Calculated properties

- RhBiS (#198): r²SCAN+rVV10 ΔE_f -0.52 eV/atom
- cesium tetraiodomercurate (#11): r²SCAN+rVV10 modulus of rigidity (G) 4 GPa, Young modulus 11 GPa
- OsSbS(100) surface (#14): r²SCAN+rVV10 surface formation energy 1.71 J/m²
- InZnSbTe (#160): AMSET without the carriers' screening of phonons (r²SCAN's bands fitted to HSE06's, with spin-orbit coupling) μ_h (AMSET, 600 K) 137 cm²/Vs, (S²σ)_max for hole doping (AMSET, T = 600 K) 13.2 μW/(cm K²), AMSET-predicted Seebeck coefficient α at n_h = 10¹⁹ cm⁻³ and T = 600 K 245 uV/K, maximum p-type thermoelectric figure of merit at 600 K (assumed κ_L) 0.44, hole mobility μ_h at 600 K along the second-highest-mobility axis (AMSET) 193 cm²/Vs, inverse hole lifetime due to polar phonons in the impurity-free crystal at 600 K 42.4 per ps
- RaCu(PO4)F (P212121): r²SCAN+U mean free path at which the normalized cumulative κ_ph reaches 0.5 at 300 K in r²SCAN+U BTE calculations 33.5 nm, Γ_4ph/Γ_total of heat-carrying phonons at 300 K (r2SCAN+U, BTE) 9.8 %
- ilmenite-type MgSnO3 (R-3), temperature: 300, grain: 20, mass of: Mg, mass: 118.7: Boltzmann equation in the hybrid HSE06, with Mg's mass set to 118.7 HSE06 Boltzmann-transport mean phonon thermal conductivity at 300 K with mass substitution on one element 10.41 W/(m·K), κ_L along the highest-κ_L direction with one element's mass modified (BTE, HSE06, 300 K) 10.71 W/(m·K), smallest eigenvalue of κ_lat (HSE06, phonon BTE, T = 300 K, one element's mass altered) 9.82 W/(m·K), κ_L,max/κ_L,min at 300 K (HSE06 phonon BTE, mass of one element altered) 1.09, average isotopically pure lattice thermal conductivity at 300 K (BTE, HSE06, atomic mass of one element changed) 10.80 W/(m·K), mean frequency-normalised phonon broadening at 300 K from HSE06 Boltzmann transport with one element's atomic mass artificially changed 1.53 %
- Al3Sc7(012) surface (#71): r2SCAN vacuum work function 3.51 eV
- copper(I) azide (#141): BSE on r²SCAN nitrogen K-edge XANES linear dichroic signal 7.22 Mb, BSE core-exciton binding energy of the first N K-edge peak 1.8 eV